a 5-atom Pd cluster on α-cristobalite SiO2(101) with 4.9 single silanols per nm², lowest flat-lying form | r2SCAN+rVV10 (remark: may include a change of the surface itself; the flat form isn't level) | shortest intracluster Pd–Pd distance 2.52 angstrom | shortest adsorbate–O(surface) distance 2.22 angstrom | net atomic charge summed over the cluster, Bader method 0.11 e | m_s of the cluster (Hirshfeld, net) 2.0 Bohr magnetons | cluster adhesion energy referenced to the unrelaxed gas-phase cluster in its supported shape (positive means bound) 2.27 eV
4-atom palladium cluster supported on bare β-Mo2N(001), lowest heaped or upright form | GGA-PBEsol | shortest intracluster Pd–Pd distance 2.57 angstrom | shortest adsorbate–N(surface) distance 2.09 angstrom | net atomic charge summed over the cluster, Bader method -0.85 e | m_s of the cluster (Hirshfeld, net) 0.0 Bohr magnetons | cluster adhesion energy referenced to the unrelaxed gas-phase cluster in its supported shape (positive means bound) 8.09 eV
palladium cluster (n = 4) on a bare TiN(111) substrate with an titanium-terminated surface, lowest flat-lying form | GGA-PBEsol (remark: includes a change of the slab's own moment; the slab's magnetism may be an artefact) | shortest intracluster Pd–Pd distance 2.82 angstrom | shortest adsorbate–Ti(surface) distance 2.50 angstrom | net atomic charge summed over the cluster, Bader method -3.24 e | m_s of the cluster (Hirshfeld, net) 0.0 Bohr magnetons | cluster adhesion energy referenced to the unrelaxed gas-phase cluster in its supported shape (positive means bound) 16.24 eV
supported Pd_4 cluster on hydroxylated α-Al2O3(0001) at a bridging-OH density of 15.3 nm⁻², lowest flat-lying form | r2SCAN+rVV10 (remark: may include a change of the surface itself; the flat form may be barely stable, or a saddle) | shortest intracluster Pd–Pd distance 2.47 angstrom | shortest adsorbate–H(surface) distance 2.19 angstrom | net atomic charge summed over the cluster, Bader method 0.03 e | m_s of the cluster (Hirshfeld, net) 2.0 Bohr magnetons | cluster adhesion energy referenced to the unrelaxed gas-phase cluster in its supported shape (positive means bound) 2.34 eV
Pd 2-mer on Si(111) with a complete CH3 termination of one CH3 on every top Si atom, lowest flat-lying form | r2SCAN+rVV10 (remark: a lower flat form between the capping groups may have been missed; a lower structure may have been missed) | shortest intracluster Pd–Pd distance 2.60 angstrom | shortest adsorbate–H(surface) distance 1.82 angstrom | net atomic charge summed over the cluster, Bader method 0.00 e | m_s of the cluster (Hirshfeld, net) 0.0 Bohr magnetons | cluster adhesion energy referenced to the unrelaxed gas-phase cluster in its supported shape (positive means bound) 1.38 eV
adsorbed palladium cluster of 3 atoms on clean monoclinic HfO2(-111), lowest heaped or upright form | r2SCAN+rVV10 | shortest intracluster Pd–Pd distance 2.49 angstrom | shortest adsorbate–O(surface) distance 2.17 angstrom | net atomic charge summed over the cluster, Bader method -0.08 e | m_s of the cluster (Hirshfeld, net) 0.0 Bohr magnetons | cluster adhesion energy referenced to the unrelaxed gas-phase cluster in its supported shape (positive means bound) 3.75 eV
Pd_3 cluster on 1L-MoS2, lowest heaped or upright form | r2SCAN+rVV10 | shortest intracluster Pd–Pd distance 2.51 angstrom | shortest adsorbate–S(surface) distance 2.30 angstrom | net atomic charge summed over the cluster, Bader method 0.25 e | m_s of the cluster (Hirshfeld, net) 1.7 Bohr magnetons | cluster adhesion energy referenced to the unrelaxed gas-phase cluster in its supported shape (positive means bound) 2.89 eV
3-atom palladium nucleus on the clean GaN(10-10) surface, lowest heaped or upright form | r2SCAN+rVV10 | shortest intracluster Pd–Pd distance 2.54 angstrom | shortest adsorbate–N(surface) distance 2.12 angstrom | net atomic charge summed over the cluster, Bader method -0.04 e | m_s of the cluster (Hirshfeld, net) 1.7 Bohr magnetons | cluster adhesion energy referenced to the unrelaxed gas-phase cluster in its supported shape (positive means bound) 4.44 eV
cluster of 5 Pd atoms on Co(0001), lowest heaped or upright form | RPBE | shortest intracluster Pd–Pd distance 2.72 angstrom | shortest adsorbate–Co(surface) distance 2.52 angstrom | net atomic charge summed over the cluster, Bader method -0.75 e | m_s of the cluster (Hirshfeld, net) 1.3 Bohr magnetons | cluster adhesion energy referenced to the unrelaxed gas-phase cluster in its supported shape (positive means bound) 7.19 eV
Pd_5 cluster on 1L-WSe2, lowest heaped or upright form | r2SCAN+rVV10 | shortest intracluster Pd–Pd distance 2.52 angstrom | shortest adsorbate–Se(surface) distance 2.35 angstrom | net atomic charge summed over the cluster, Bader method -0.01 e | m_s of the cluster (Hirshfeld, net) 1.7 Bohr magnetons | cluster adhesion energy referenced to the unrelaxed gas-phase cluster in its supported shape (positive means bound) 3.54 eV
cluster of 6 Pd atoms on Ru(0001), lowest flat-lying form | r2SCAN+rVV10 | shortest intracluster Pd–Pd distance 2.73 angstrom | shortest adsorbate–Ru(surface) distance 2.61 angstrom | net atomic charge summed over the cluster, Bader method -0.90 e | m_s of the cluster (Hirshfeld, net) 0.0 Bohr magnetons | cluster adhesion energy referenced to the unrelaxed gas-phase cluster in its supported shape (positive means bound) 17.08 eV
cluster of 3 Pd atoms on Cu(111), lowest flat-lying form | r2SCAN+rVV10 | shortest intracluster Pd–Pd distance 2.72 angstrom | shortest adsorbate–Cu(surface) distance 2.45 angstrom | net atomic charge summed over the cluster, Bader method -0.52 e | m_s of the cluster (Hirshfeld, net) 0.0 Bohr magnetons | cluster adhesion energy referenced to the unrelaxed gas-phase cluster in its supported shape (positive means bound) 7.82 eV
Pd_6 on bare β-Mo2N-type tetragonal W2N(001), lowest flat-lying form | GGA-PBEsol (remark: the surface is metastable, as it has a lower form; the flat form isn't level) | shortest intracluster Pd–Pd distance 2.58 angstrom | shortest adsorbate–N(surface) distance 2.17 angstrom | net atomic charge summed over the cluster, Bader method -2.23 e | m_s of the cluster (Hirshfeld, net) 0.0 Bohr magnetons | cluster adhesion energy referenced to the unrelaxed gas-phase cluster in its supported shape (positive means bound) 19.43 eV
cluster of 5 Pd atoms on graphene, lowest flat-lying form | r2SCAN+rVV10 | shortest intracluster Pd–Pd distance 2.65 angstrom | shortest adsorbate–C(surface) distance 2.15 angstrom | net atomic charge summed over the cluster, Bader method 0.41 e | m_s of the cluster (Hirshfeld, net) 1.1 Bohr magnetons | cluster adhesion energy referenced to the unrelaxed gas-phase cluster in its supported shape (positive means bound) 2.65 eV
cluster of 6 Pd atoms on W(110), lowest flat-lying form | r2SCAN+rVV10 | shortest intracluster Pd–Pd distance 2.76 angstrom | shortest adsorbate–W(surface) distance 2.54 angstrom | net atomic charge summed over the cluster, Bader method -3.09 e | m_s of the cluster (Hirshfeld, net) 0.0 Bohr magnetons | cluster adhesion energy referenced to the unrelaxed gas-phase cluster in its supported shape (positive means bound) 25.51 eV